baddeleyite-type hafnium(IV) oxide, complex of interstitial H and Hf-site Al, overall spin moment 1 μB when the defect charge is -1, 0 μB when it is -2, metastable arrangement when it is -1
functional: HSE06
remark: one charge is never the lowest (negative U); it has rearranged away from the named sites; one vibration describes it poorly; such values missed their lab check
mean number of phonons emitted (Huang–Rhys factor) on relaxing in charge state -1 from the charge -2 geometry: 49
accepting-mode phonon energy ħΩ for charge state -1, along the -1/-2 configuration coordinate: 29 meV
mean number of phonons emitted (Huang–Rhys factor) on relaxing in charge state -2 from the charge -1 geometry: 46
accepting-mode phonon energy ħΩ for charge state -2, along the -1/-2 configuration coordinate: 40 meV
emission FWHM at 0 K for electron capture in charge state -1: 0.59 eV